First-principles data

When Sr<sub>2</sub>ZrMnO<sub>6</sub> (P4/mmm, no. 123) is calculated with CHGNet 0.3.0 (machine-learned potential) (remark: without LO-TO splitting), the ω<sub>max</sub>(Γ) is 620 1/cm.